First-principles data

According to transition-state theory on r²SCAN+rVV10 (no better than guessing on published processes), the initial uptake of tricarbonyl(trimethylenemethane)ruthenium with no inhibitor on bare ruthenium (0001) vs. bare amorphous HfO2 (precursor partial pressure 10 Pa) (remark: this method missed its lab check on sticking probabilities; first steps on ideal surfaces, not a film's selectivity; one patch of a glass that a learned potential made; the limits are for a further step that takes 1 s or no time; this approach missed its lab check on selectivity; uptake on Ru(0001) may be too high) has a lower limit of the decadic logarithm of the Ru(0001)/clean HfO2 uptake rate ratio at 150 °C of 0.0, a lower limit of the decadic logarithm of the Ru(0001)/clean HfO2 uptake rate ratio at 250 °C of 0.0, a lower limit of the decadic logarithm of the Ru(0001)/clean HfO2 uptake rate ratio at 350 °C of 0.1, a log10 uptake-rate ratio Ru(0001) / bare HfO2, upper limit, at 150 °C of 2.4, a log10 uptake-rate ratio Ru(0001) / bare HfO2, upper limit, at 250 °C of 5.6 and a log10 uptake-rate ratio Ru(0001) / bare HfO2, upper limit, at 350 °C of 6.6.